As measured, the (111) surface of CaF2 (Fm-3m) has a surface energy of 0.45 J/m² (single crystal, (111) face, low temperature, cleavage). When the (111) surface of CaF2 (Fm-3m) is calculated with r²SCAN, the surface energy is 0.49 J/m2.

When CaNdAl3O7 (Cmm2) is calculated with r2SCAN, at 300 K with vibrations, the volume at 300 K with vibrations by r2SCAN is 12.96 Å³ per atom.

When the (110) surface of YbIn3 (Pm-3m) is calculated with r²SCAN, the surface energy is 0.90 J/m2.

When MgZn3O4 (Cm) is calculated with derived from AMSET without the carriers' screening of phonons (r2SCAN's bands fitted to HSE06's, with spin-orbit coupling), and from the phonons' Boltzmann equation (r2SCAN+rVV10), the peak figure of merit with holes at 900 K for the lattice scaled from 300 K is 0.071.